Computed values

[r2SCAN+rVV10] adsorbate-free W (110) facet, Cl atom (bonded to 3 W of the surface) of the adsorbed product of the step MoCl5 → MoCl4* + Cl*, coverage 0.88 per nm² (remark: the product may have lower forms): closest Cl–W contact distance to the surface = 2.48 Å, longest Cl–W bond length to the surface = 2.60 Å, vertical distance above the highest heavy atom of the adsorbate-free surface = 1.9 Å